First-principles data

Within hybrid DFT (HSE06), Rb2Cu2STe [Amm2] (under uniaxial strain of -3% in the [010] direction) is found to have a volume of 34.7 Å³ per atom.
Within PET-OMat-S (machine-learned potential), IrCu2Ni [I4/mmm] is found to have a volume of 12.3 Å³ per atom.
La4Ni8AgHgSb6 [I-42m] was studied in SevenNet-0 (machine-learned potential), where its volume equals 20.3 Å³ per atom.
CoNiInSb [Pmma] (biaxial ε∥ = +3%, (100) plane) was studied in DFT-PBEsol, where its volume equals 17.3 Å³ per atom.